Formula	Case	Functional	Remark	Initial-state ΔBE(O 1s) vs. the O mean in the defect-free film [eV]	Initial-state chemical shift of the O 1s XPS binding energy from the same atom's defect-free value [eV]
reduced-density amorphous InGaZnO₄ (ρ = 4.75 g cm⁻³)	O atom (bonded to 2 In and 2 Zn; 2.73 Å from the defect) at an O vacancy (charge +2; the missing O was bonded to 1 In, 1 Ga and 1 Zn; nearest metals Zn at 1.7 Å, In at 2.3 Å, Ga at 2.3 Å, Ga at 3.3 Å and Zn at 3.5 Å)	r2SCAN meta-GGA	not checked against measurements; a learned potential made the glass; without the cell's charged background, about 0.2 eV higher per unit of positive charge; with the core hole its sign may differ	0.71	0.38